First-principles data

lithium cesium tungstate (CsLiWO4) (I-4) | r2SCAN+rVV10 | D_calc 4.59 g/cm³ | energy above the convex hull of competing phases -4 meV atom⁻¹ | cohesion energy 5.60 eV atom⁻¹
Pt3U3Sb4 (I-43d) | PBE | net magnetic moment μ 0.6 μB per atom
Bi2AuSm (P4/nmm) | r2SCAN+rVV10 | D_calc 12.10 g/cm³ | energy above the convex hull of competing phases 55 meV atom⁻¹ | density of states at the Fermi energy 0.35 per eV per atom
Tc3Mo2Ba6O18 (R-3m) | r2SCAN+U (remark: the magnetic order is undecided) | net magnetic moment μ 0.1 μB per atom
V3Cr5O16 (P1) | r2SCAN+U | formation enthalpy -2.3 eV atom⁻¹
SnSrS3 (Pnma) | r2SCAN | calculated Eg (direct) 1.40 eV
TiH (P63/mmc) | r2SCAN (remark: the magnetic order is undecided) | maximum on-site magnetic moment 0.29 Bohr magnetons | μ0M 0.32 T | absolute value of the spin polarization at EF 10 % | energy gain of the FM state over the most stable alternative spin configuration 2 meV per magnetic atom
Lu3Ta2O9(OH) (Pc) | r2SCANh | calculated Eg (direct) 4.99 eV | calculated energy gap including spin-orbit interaction 4.81 eV | D_calc 9.46 g/cm³ | energy above the convex hull of competing phases 47 meV atom⁻¹
Mg4Li5SiAs3 (P-43m) | r2SCAN | D_calc 2.63 g/cm³ | energy above the convex hull of competing phases 57 meV atom⁻¹ | cohesion energy 2.81 eV atom⁻¹
VMn2KS4 (P2) | HSE06 | calculated Eg (direct) 2.24 eV
lithium beryllium silicate (Li2BeSiO4) (I-42m) | r2SCANh | calculated Eg 7.2 eV
RhNaK2H6 (Fm-3m) | r2SCAN | formation enthalpy -0.4 eV atom⁻¹